Simulation summary

Within ωB97M-V/C-PCM//B3LYP-D4 with no outer waters, aqueous [Sb(OH)6]⁻ + C4H6O6 ⇌ [Sb(C4H4O6)(OH)4]⁻ + 2 H2O (ligand, in any protonation state: L-tartrate) (remark: not checked against measurements, and ωB97M-V/SMD's mean absolute error on binding constants is 9.3 log units) is found to have a log10 of the equilibrium constant at 25 °C of 10.7.
Within r²SCAN+rVV10, the band of the O-H stretch of hydrogen-bonded OH bonded to two Hf (the lower in wavenumber of 2 such; one mode per cell) at the reacting site after the step O-H* + O-Hf(OH)3* → (O)2Hf(OH)2* + H2O (earlier: HfCl4 binds at O-H and loses Cl as HCl, then H2O replaces the grafted group's Cl with OH, releasing HCl (three times)) on OH-covered monoclinic HfO2(-111) (2.3 terminal OH nm⁻², 2.3 bridging OH nm⁻²) (computational cell 1.3 nm² in area) (remark: such values missed their lab check in r2SCAN+rVV10; the product may have lower forms; rough for a hydrogen-bonded group) is found to have an anharmonic wavenumber (Morse estimate) of 2822 cm-1.
An ordered monolayer of the alkene C13H24 (Ge-H* + R-CH=CH2 → Ge-CH2CH2R*, R = undec-10-enyl) on (100)-oriented germanium (2x1 reconstruction, each dimer atom passivated by one hydrogen atom) (1-molecule cell, 3.13 molecules/nm²) was studied in rev-vdW-DF2 (remark: this kind of calculation missed its lab check), where its monolayer thickness (from the uncoated surface's top atom to the molecules', not counting H) equals 9.6 Å.
Within LAK on r²SCAN geometries, an O atom (bonded to 3 Ga at 1.83 to 1.98 Å) (the lower in coupling of 2 such) in amorphous Ga-Zn-O with Ga:Zn = 5:1 (pristine structure from quench run 7) (remark: such values missed their lab check; a learned potential made the glass) is found to have a quadrupole coupling C_Q of ¹⁷O of 4.98 MHz.